Computed values

[harmonic transition-state theory on optB88-vdW//rev-vdW-DF2] the reaction Hacac* → acac* + H* on Rh(111), Hacac: acetylacetone (enol), acac: acetylacetonate (remark: the same calculation in rev-vdW-DF2 missed its lab check on barriers): log10 k_fwd (s⁻¹) at 200 °C = 6.0, log10 k_fwd (s⁻¹) at 300 °C = 7.3, log10 k_fwd (s⁻¹) at 400 °C = 8.1, log10 of the reverse rate coefficient in s⁻¹ per surface site at 300 °C, for unit coverages of the reacting species = 4.9, log10 of the probability of reaction per surface impingement from the gas at 300 °C = 0.0